Computed values

At the ωB97X-D3(BJ) level, AlH(CH3)2 + PH3 → AlH(CH3)(PH2) + CH4 (gas-phase protonolysis) shows a new Al–P bond length in the first product of 2.31 Å, a Mayer bond order (MBO) of the newly formed Al–P bond in the first product of 1.07, a charge on Al in the first product from Hirshfeld population analysis of 0.48 e, a length of the newly formed H–C bond in the second product of 1.10 Å and a MBO of the newly formed H–C bond in product 2 of 1.00.